Calculated properties

Q: What does r2SCAN give for a (100) slab of spinel Sc<sub>2</sub>MgSe<sub>4</sub> in Fd-3m, cubic (terminated by half a plane of Mg over 2 Se, from the bulk band edges)?
A: The E<sub>vac</sub> − E<sub>CBM</sub> is 4.33 eV.

Q: What does r²SCAN+rVV10 give for a (332) slab of cubic Ba<sub>3</sub>P<sub>2</sub> in Ia-3, cubic (terminated by 2 Ba (out of Ba<sub>5</sub>P<sub>2</sub>) over Ba, half a plane of P, Ba, 2 P and Ba, from the bulk band edges)?
A: The E<sub>vac</sub> − E<sub>CBM</sub> is 1.55 eV.

Task: estimate the r2SCAN result for a (100) slab of orthorhombic AlBa<sub>3</sub>O<sub>4</sub>F in Pnma, orthorhombic (terminated by O over Ba, from the bulk band edges).
Answer: E<sub>vac</sub> − E<sub>CBM</sub> -0.02 eV

Task: estimate the r²SCAN+U result for a (001) slab of orthorhombic AlFeZnO<sub>4</sub> in Imma, orthorhombic (terminated by half a plane of Al<sub>2</sub>O<sub>4</sub> over Zn, from the bulk band edges).
Answer: E<sub>vac</sub> − E<sub>CBM</sub> 6.28 eV

Q: What does r²SCAN+rVV10 give for a (110) slab of triclinic C<sub>18</sub>H<sub>12</sub>Lu<sub>2</sub>O<sub>14</sub> in P-1, triclinic (terminated by half a plane of H<sub>2</sub>O<sub>2</sub> over H, half a plane of H<sub>2</sub>O<sub>2</sub> and 2 C, from the bulk band edges)?
A: The E<sub>vac</sub> − E<sub>CBM</sub> is 3.70 eV.

Task: estimate the r2SCAN result for a (100) slab of monoclinic TiCaGeO<sub>5</sub> in C2/c, monoclinic (terminated by O over O and CaTiGeO, from the bulk band edges).
Answer: E<sub>vac</sub> − E<sub>CBM</sub> 4.08 eV

Task: estimate the r2SCAN result for the (001) surface of BaNd2PtO5 in P4/mbm (ending in half a plane of O over Nd2O, from the bulk band edges) (remark: 4f levels left out).
Answer: E<sub>vac</sub> − E<sub>CBM</sub> 2.48 eV

Q: What does HSE06 give for a (100) slab of monoclinic GaTlI<sub>4</sub> in P2<sub>1</sub>/c, monoclinic (terminated by 2 I over Tl, from the bulk band edges)?
A: The E<sub>vac</sub> − E<sub>CBM</sub> is 3.35 eV.

Q: What does r2SCAN give for the (001) surface of InGa7N8 in Cm (ending in Ga2N2 over InGaN2, from the bulk band edges)?
A: The E<sub>vac</sub> − E<sub>CBM</sub> is 4.36 eV.

Task: estimate the r2SCAN result for a (001) slab of anti-K2NiF4-type Ca<sub>4</sub>P<sub>2</sub>O (terminated by Ca over P, from the bulk band edges).
Answer: E<sub>vac</sub> − E<sub>CBM</sub> 2.03 eV

Task: estimate the r2SCAN result for the (010) surface of ZnBeSe2 in Cm (ending in ZnBeSe2 over ZnBeSe2, from the bulk band edges).
Answer: E<sub>vac</sub> − E<sub>CBM</sub> 2.93 eV

Task: estimate the r2SCAN result for the (010) surface of MgNi4O5(O2)2 in P2/c (ending in 2 O over 2 O and Mg, from the bulk band edges).
Answer: E<sub>vac</sub> − E<sub>CBM</sub> 5.12 eV

Task: estimate the r2SCAN result for a (100) slab of L-Mg<sub>2</sub>NF (terminated by Mg<sub>2</sub>NF over Mg<sub>2</sub>NF, from the bulk band edges).
Answer: E<sub>vac</sub> − E<sub>CBM</sub> 1.38 eV

Q: What does HSE06 give for a (11-20) slab of trigonal CuMgLaP<sub>2</sub> in P3m1, trigonal (terminated by CuMgLaP2 over CuMgLaP2, from the bulk band edges)?
A: The E<sub>vac</sub> − E<sub>CBM</sub> is 2.97 eV.

Task: estimate the HSE06 result for the (001) surface of AgCd2AlO4 in I-42m (ending in half a plane of Cd over 2 O, from the bulk band edges).
Answer: E<sub>vac</sub> − E<sub>CBM</sub> 4.34 eV

Q: What does HSE06 give for the (110) surface of thortveitite (Sc2Si2O7) in C2/m (ending in 2 O over Sc, from the bulk band edges)?
A: The E<sub>vac</sub> − E<sub>CBM</sub> is 2.30 eV.

Task: estimate the HSE06 result for SrZnCr(PO4)2 (-111) in P-1 (terminated by Zn (out of ZnO), with O (out of ZnO) and O beneath, from the bulk band edges).
Answer: E<sub>vac</sub> − E<sub>CBM</sub> 1.66 eV

Task: estimate the r2SCAN result for the (11-1) surface of CsSb2F7 in C2/c (ending in F over F, from the bulk band edges).
Answer: E<sub>vac</sub> − E<sub>CBM</sub> 2.21 eV

Task: estimate the HSE06 result for a (100) slab of tetragonal Zn<sub>3</sub>P<sub>2</sub>S<sub>8</sub> in P-4n2, tetragonal (terminated by half a plane of P<sub>2</sub>S<sub>4</sub> over 2 S, from the bulk band edges).
Answer: E<sub>vac</sub> − E<sub>CBM</sub> 3.47 eV

Q: What does HSE06 give for a (10-11) slab of rhombohedral ScY<sub>3</sub>O<sub>6</sub> in R-3, rhombohedral (terminated by half a plane of Y over O, from the bulk band edges)?
A: The E<sub>vac</sub> − E<sub>CBM</sub> is 0.04 eV.

Task: estimate the r²SCAN+U result for a (101) slab of tetragonal CrGaTeO<sub>6</sub> in P4<sub>2</sub>nm, tetragonal (terminated by O over Ga, from the bulk band edges).
Answer: E<sub>vac</sub> − E<sub>CBM</sub> 4.63 eV

Q: What does r2SCAN give for a (111) slab of orthorhombic CuCaO<sub>2</sub> in Cmmm, orthorhombic (terminated by O over O and CaCu, from the bulk band edges)?
A: The E<sub>vac</sub> − E<sub>CBM</sub> is 4.45 eV.

Q: What does HSE06 give for the (110) surface of Al2S3 in I41/amd (ending in half a plane of Al3S6 over Al, from the bulk band edges)?
A: The E<sub>vac</sub> − E<sub>CBM</sub> is 4.31 eV.

Q: What does r2SCAN give for a (11-1) slab of monoclinic GaAgSeS in Cc, monoclinic (terminated by Ag over S, from the bulk band edges)?
A: The E<sub>vac</sub> − E<sub>CBM</sub> is 4.33 eV.

Task: estimate the HSE06 result for a (20-1) slab of monoclinic Zn<sub>2</sub>SrF<sub>6</sub> in C2/m, monoclinic (terminated by F over Zn, from the bulk band edges).
Answer: E<sub>vac</sub> − E<sub>CBM</sub> 2.55 eV

Q: What does HSE06 give for the (001) surface of ScGa7N8 in Cm (ending in Ga2N2 over ScGaN2, from the bulk band edges)?
A: The E<sub>vac</sub> − E<sub>CBM</sub> is 3.43 eV.

Q: What does r2SCAN give for a (011) slab of orthorhombic AlBeNa<sub>3</sub>Si<sub>2</sub>O<sub>8</sub> in P2<sub>1</sub>2<sub>1</sub>2, orthorhombic (terminated by 2 O over Be, from the bulk band edges)?
A: The E<sub>vac</sub> − E<sub>CBM</sub> is 1.85 eV.

Q: What does r2SCAN give for a (110) slab of type-I clathrate Si in Pm-3n, cubic (terminated by 2 Si over 2 Si, Si and Si, from the bulk band edges)?
A: The E<sub>vac</sub> − E<sub>CBM</sub> is 3.93 eV.
Experimentally, Si (cubic, Fd-3m) has an electron affinity of 4.05 eV.

Q: What does HSE06 give for a (010) slab of orthorhombic Fe<sub>2</sub>TlSe<sub>2</sub> in Cmcm, orthorhombic (terminated by Tl over Se, from the bulk band edges)?
A: The E<sub>vac</sub> − E<sub>CBM</sub> is 2.59 eV.

Task: estimate the r2SCAN result for a (10-1) slab of monoclinic ZnCd<sub>5</sub>O<sub>6</sub> in C2/m, monoclinic (terminated by O over Cd<sub>5</sub>ZnO<sub>4</sub>, from the bulk band edges).
Answer: E<sub>vac</sub> − E<sub>CBM</sub> 4.72 eV

Task: estimate the r²SCAN+rVV10 result for a (100) slab of orthorhombic ordered GeTe<sub>0.25</sub>Se<sub>0.75</sub> in Pmn2<sub>1</sub>, orthorhombic (terminated by Ge<sub>2</sub>TeSe over Ge<sub>2</sub>Se<sub>2</sub>, from the bulk band edges).
Answer: E<sub>vac</sub> − E<sub>CBM</sub> 3.90 eV

Task: estimate the HSE06 result for a (021) slab of monoclinic ZnAgPO<sub>4</sub> in P2<sub>1</sub>/c, monoclinic (terminated by ZnO over AgO<sub>2</sub>, from the bulk band edges).
Answer: E<sub>vac</sub> − E<sub>CBM</sub> 3.73 eV